DFT results

monoclinic CoGaLuO$_4$ (Cm), pressurized to 12 GPa by DFT-r2SCAN → volume 11.2 Å^3/atom
rhombohedral As$_3$B$_7$Sb$_4$ (R3), -2.4% biaxial strain parallel to (0001) by DFT-HSE06 → volume 15.3 Å^3/atom
trigonal Cd$_3$MgSe$_6$Zn$_2$ (P3m1) by WC → ΔH$_f$ -0.69 eV atom⁻¹
cubic As$_4$Zr$_3$ (I-43d), -1.6% strain applied along the [001] axis by DFT-HSE06 → calculated band gap E$_g$ 0.00 eV
YCo2Ge2 (I4/mmm) by MS0 → density of electronic states g(E) within roughly 0.4 eV on either side of the Fermi level 0.393 states/eV per atom
trigonal MnO$_6$PbW (P312), moments aligned in the same direction by DFT-r2SCAN → magnetic moment 0.33 Bohr magnetons per atom
orthorhombic AgNi (Pmma) by DFT-r2SCAN (remark: doubtful) → ΔH$_f$ 0.33 eV atom⁻¹
tetragonal BTaW (P4/mbm) by DFT-HSE06 → ΔH$_f$ -0.51 eV atom⁻¹
tetragonal Ge$_3$Se$_2$SnTe$_2$ (P4/mmm) by DFT-r2SCAN → ΔH$_f$ -0.06 eV atom⁻¹
monoclinic AlGaNb$_2$O$_8$ (Cm), -0.5% strain applied along the [001] axis by DFT-HSE06 → calculated band gap E$_g$ 5.05 eV
VAu2 (Cmcm), -1.5% biaxial strain in the (001) plane by DFT-PBEsol → magnetic moment 0.00 Bohr magnetons per atom
NbVPt6 (P4/mmm) by MVS → density of electronic states g(E) within roughly 0.2 eV on either side of the Fermi level 0.879 states/eV per atom, spin polarization near E$_F$ 79.50 %, largest local spin magnetic moment μ$_{spin}$ 1.983 Bohr magnetons